DFT results

When trigonal Mn₂ZnAs₂ (P3̄m1) is calculated with SCAN (remark: in its own antiferromagnetic order), the magnetic moment per atom is 0.0 μ_B/atom.
When yellow-phase CsSnI₃ (Pnma) is calculated with LAK, the computed band gap is 2.5 eV.
When Na2ZnGe2Se6 (tetragonal) is measured, the band gap is 2.36 eV. When tetragonal Na₂ZnGe₂Se₆ (I4/mcm) (structure relaxed with r2SCAN+rVV10) is calculated with PBEsol with ACBN0's U's, the computed band gap is 1.9 eV.
When D03 Mn₃Si is calculated with OFR2, the magnetic moment per atom is 0.2 μ_B/atom.